Computed values

WRe3P6Sb2 in Cm by SevenNet-l3i5 (machine-learned potential) (remark: doubtful: it relaxed to a cell whose proportions differ from the given one's by over 8%) => bulk modulus B 146 GPa
Ru3Pt2Ni in P3m1 by PBEsol => formation energy 0.06 eV atom⁻¹
BaSr2Ag4 in Immm by PBEsol => cell volume per atom 29.5 A^3/atom
Pd6Cu2B in Fm-3m, +1% (001) biaxial strain by r2SCAN (remark: doubtful) => strain-induced change in total energy 1.088 meV atom⁻¹
Ce2AgAuSn2 in P3m1 by r2SCAN => cell volume per atom 25.6 A^3/atom
LiAgSO4 in I-4 by TASK (remark: doubtful) => harmonic average of the effective mass of holes over crystal directions 7.160 m_0
Hf3RuRh2 in P4/mmm by PBEsol => formation energy -0.82 eV atom⁻¹
Mg2VO3 in Immm, -1% uniaxial strain along [010] by PBEsol => max. atomic spin moment ms 2.291 Bohr magnetons, strain-induced change in total energy 1.033 meV atom⁻¹, uniaxial stress (tension positive) -3.425 GPa
MnPt2Co3 in C2/m by PBEsol+DMFT => largest lasting magnetic moment of any d shell in the paramagnetic regime 3.226 Bohr magnetons, largest unscreened (instantaneous) d-shell local moment 3.480 Bohr magnetons
ordered CdS0.375Se0.5Te0.125 in P4/mmm by HSE06 => computed Eg 0.00 eV
ordered VS1.5Te0.25Se0.25 in P1 by r²SCAN+D3(BJ) => ρ_calc 4.445 g/cm3, mean nearest-neighbour (NN) spacing 2.384 angstrom, lattice parameter a 6.466 angstrom, length of lattice vector b 6.466 angstrom, unit-cell parameter c 6.474 angstrom, average V-site bond length (6 nearest neighbors) 2.413 angstrom
BeCd3S2Se2 in R3m by PET-OMat-S (machine-learned potential) => formation energy -0.63 eV atom⁻¹
Fe2PtPd4Ni5 in Pm, +0.75% biaxial strain in the (001) plane by EAM (force field) => cell volume per atom 12.8 A^3/atom
TaCoSe5 in Cmcm, uniaxial strain ε = +0.75% along [100] by r²SCAN+rVV10 => computed Eg 0.00 eV
Nb2GaC MAX phase in P63/mmc, +0.8% uniaxial strain along [11-20] by PET-OMat-S (machine-learned potential) => cell volume per atom 14.8 A^3/atom
PbS in R3m by TASK => harmonic average of the effective mass of holes over crystal directions 0.672 m_0; vs observed: PbS (halite, Fm-3m): hole mass = 0.1 m_e (density-of-states)
CoCu5 in P2/m by PBEsol => net magnetization 0.22 Bohr magnetons per atom
SrAcFeO4 in I4mm, parallel spins by HSE06 => max. atomic spin moment ms 4.205 Bohr magnetons
ordered BiSe0.2S0.8 in Immm by PBEsol => cell volume per atom 24.9 A^3/atom
CaCoGe in P4/nmm, at 9 GPa by mBEEF => DOS within ~0.2 eV of EF 0.494 states/eV per atom
ZrTa2S2Se4 in P3m1 by rev-vdW-DF2 => formation energy -1.03 eV atom⁻¹
Sr2Zn3Al5 in P-4m2, +3% biaxial strain in the (110) plane, other dimensions held by r2SCAN => strain-induced change in total energy 15.06 meV atom⁻¹, average in-plane stress (tensile positive) 3.690 GPa
CrNi6Sb in P4/mmm, -1.6% uniaxial strain along [110] by MACE-MPA-0 (machine-learned potential) => strain-induced change in total energy 2.192 meV atom⁻¹, uniaxial stress (tension positive) -3.731 GPa
BaLuMn2O6 in P4/mmm by LDA+U+SOC => net magnetization 0.66 Bohr magnetons per atom